DFT results

Crystal, Case, Method, Remark, ΔH_subl at T = 298 K [kJ mol⁻¹]
the sublimation 1/2 Fe2(C4H14NSi2)4(s) → FeC8H28N2Si4(g) (C4H14NSi2 has SMILES C[SiH](C)[N-][SiH](C)C), "molecular crystal, space group P-1, 1 formula unit per primitive cell", r2SCAN+rVV10//rev-vdW-DF2, "the same calculation in rev-vdW-DF2 missed its lab check on differences between like compounds; the crystal's bond lengths may be wrong, to judge by measurements", 179.9